{"formula": "amorphous SiO2 with 2.1 OSiMe3 and 2.1 OH per nm²", "case": "surface C atom (bonded to 3 H, and to C of the adsorbate; 0.3 Å below the adsorbate-free surface's top heavy atom) beside reacted acetic acid (turned into C3H7O2 (with CH3 from the slab, on Si)), coverage = 0.69/nm2", "xc": "PBEsol ΔSCF on r2SCAN+rVV10 geometries", "remark": "its lab check passed, but had no case like this; one small patch, and a learned potential made the glass; the surface is metastable, as it has a lower form; other products may be lower", "core-level C 1s binding energy (from the vacuum level of the adsorbate-free surface, calibrated to one measured line) [eV]": 289.51}
{"formula": "β-Si3N4(0001) slab terminated by 6.0 OH and 6.0 NH per square nanometer of surface", "case": "C atom (in C6H18HfN3; bonded to 3 H and N; one of 6 alike) of the adsorbed product of the step O-H* + Hf(NMe2)4 → O-Hf(NMe2)3* + HNMe2, coverage = 0.67/nm2", "xc": "r2SCAN ΔSCF on r2SCAN+rVV10 geometries", "remark": "its lab check passed, but had no case like this; the surface is metastable, as it has a lower form; the product may have lower forms", "core-level C 1s binding energy (from the vacuum level of the adsorbate-free surface, calibrated to one measured line) [eV]": 291.05}
{"formula": "Si(100)-(2×1), with one OH and one H on each dimer, and every OH on the same side of the row", "case": "C atom (in C5H9N2, which has no bond to the surface; bonded to 3 H and N; C-N 1.45 Å) of reacted 1,3-dimethylimidazol-2-ylidene (turned into C5H9N2 (with H from the slab, with no bond to the surface)), coverage 0.85 per nm²", "xc": "r2SCAN ΔSCF on r2SCAN+rVV10 geometries", "remark": "other products may be lower", "core-level C 1s binding energy (from the vacuum level of the adsorbate-free surface, calibrated to one measured line) [eV]": 292.21}
{"formula": "bare AlN (10-10) substrate", "case": "C atom (in C2H3O2; bonded to 2 O and C) of reacted acetic acid (split into C2H3O2 (on Al) and H (on N)), coverage = 1.08/nm2", "xc": "r2SCAN ΔSCF on r2SCAN+rVV10 geometries", "remark": "its lab check passed, but had no case like this; other products may be lower; less sure, as electrons probably drifted into a level that the hole pulls down", "core-level C 1s binding energy (from the vacuum level of the adsorbate-free surface, calibrated to one measured line) [eV]": 294.02}
{"formula": "gaseous imidazole", "case": "C atom (bonded to H, C and N; the lower in binding energy of 2 such), isolated molecule", "xc": "PBEsol ΔSCF on r2SCAN+rVV10 geometries", "core-level C 1s binding energy (from the vacuum level, calibrated to one measured line) [eV]": 290.93, "core-level C 1s binding-energy shift (relative to C bonded to 4 H in gaseous CH4) [eV]": 0.09}
{"formula": "bare TiN (100) substrate", "case": "C atom (bonded to 2 H, C and Al, and to Ti of the surface) of intact adsorbed AlEt3, coverage = 0.86/nm2", "xc": "PBEsol ΔSCF on r2SCAN+rVV10 geometries", "remark": "its lab check passed, but had no case like this; the hole is probably overscreened in this small cell", "core-level C 1s binding energy (from the Fermi level, calibrated to one measured line) [eV]": 284.65}
{"formula": "bare RuAl (110) substrate", "case": "C atom (bonded to 2 H, C and Ga, and to Ru of the surface) of intact adsorbed GaEt3, coverage = 1.00/nm2", "xc": "PBEsol ΔSCF on r2SCAN+rVV10 geometries", "remark": "its lab check passed, but had no case like this; partly dissociated, with a bond stretched by over 18%; at best metastable, as a reacted form is lower", "core-level C 1s binding energy (from the Fermi level, calibrated to one measured line) [eV]": 283.71}
{"formula": "clean (100) surface of germanium with p(2×2) ordering of buckled dimers", "case": "C atom (bonded to 3 H and O) of intact adsorbed MeOH, coverage = 0.78/nm2", "xc": "PBEsol ΔSCF on r2SCAN+rVV10 geometries", "remark": "less sure, as electrons probably drifted into a level that the hole pulls down", "core-level C 1s binding energy (from the vacuum level of the adsorbate-free surface, calibrated to one measured line) [eV]": 291.56}